Computed values

compound & case & method & remark & E_seg relative to a substitutional site in bulk CuAl2 (negative if bound) [eV] \\
\hline
Co replacing Cu at the Σ5 (310) symmetric tilt boundary about [001] in the θ phase CuAl2 & substituting for Cu on the boundary plane, one solute atom per 0.91 nm² & DFT (r2SCAN) & not checked against measurements & -0.02 \\